{"compound": "a-InGaZnO4 obtained at a quenching rate of 270 K ps⁻¹", "system": "O atom (neighbours Ga at 1.86 Å (which has 5 O), Ga at 1.86 Å (3 O), Ga at 2.16 Å (5 O); 3.13 Å from the defect) at an O vacancy (charge 0; the missing O was bonded to 1 In and 2 Ga; nearest metals Ga at 1.4 Å, Ga at 1.5 Å, In at 2.3 Å, In at 3.3 Å and In at 3.7 Å), 1 eV broadening, energy scale calibrated to ZnO's measured peak", "method": "r2SCAN with a full core hole", "remark": "not checked against measurements; a learned potential made the glass; includes a lasting rearrangement of the glass", "O K-edge absorption cross section at the 1st of 2 peaks [Mb]": 1.01, "absolute height of the 2nd of 2 peaks in the oxygen K-edge absorption spectrum [Mb]": 0.93}
{"compound": "amorphous Ga-Zn mixed oxide with a molar Ga-to-Zn ratio of 1:5", "system": "O atom (neighbours Zn at 1.89 Å (which has 4 O), Ga at 1.90 Å (5 O), Zn at 1.94 Å (4 O); 3.5 Å from the defect) at an O vacancy (charge 0; the missing O was bonded to 1 Ga and 3 Zn; nearest metals Zn at 1.6 Å, Ga at 1.6 Å, Zn at 2.4 Å, Zn at 2.4 Å and Ga at 3.2 Å), 1 eV broadening, energy scale calibrated to ZnO's measured peak", "method": "r2SCAN with half a core hole", "remark": "not checked against measurements; a learned potential made the glass", "O K-edge absorption cross section at the 1st of 4 peaks [Mb]": 0.88, "absolute height of the 2nd of 4 peaks in the oxygen K-edge absorption spectrum [Mb]": 0.92, "O K-edge absorption cross section at the 3rd of 4 peaks [Mb]": 0.60, "O K-edge absorption cross section at the 4th of 4 peaks [Mb]": 0.48}
{"compound": "amorphous Ga-Zn mixed oxide with a molar Ga-to-Zn ratio of 5:1", "system": "O atom (neighbours Ga at 1.83 Å (which has 5 O), Ga at 1.84 Å (4 O), Zn at 2.11 Å (5 O)), defect-free, quenched sample 3, 1 eV broadening, energy scale calibrated to ZnO's measured peak", "method": "r2SCAN with half a core hole", "remark": "not checked against measurements; a learned potential made the glass", "absorption cross-section at the only O K-edge peak [Mb]": 1.23}
{"compound": "amorphous Ga-Zn oxide (Ga:Zn = 2:1)", "system": "O atom (of a hydroxyl; neighbours Ga at 1.84 Å (which has 4 O), Zn at 2.00 Å (4 O); H at 0.973 Å; 0.97 Å from the defect) at interstitial H (charge +1; as a hydroxyl; nearest metals Ga at 2.5 Å, Zn at 2.6 Å, Ga at 3.2 Å, Zn at 3.3 Å and Ga at 3.3 Å), 1 eV broadening, energy scale calibrated to ZnO's measured peak", "method": "r2SCAN with a full core hole", "remark": "not checked against measurements; a learned potential made the glass; includes a lasting rearrangement of the glass", "absorption cross-section at the only O K-edge peak [Mb]": 1.55}